Calculated properties

Q: What does DFT (LDA) give for Sc3Se in Cmcm, no. 63?
A: The atomic volume is 19.7 Å³ per atom.

Q: What does DFT (LDA) give for Ge2C3 in R3m, no. 160?
A: The atomic volume is 10.3 Å³ per atom.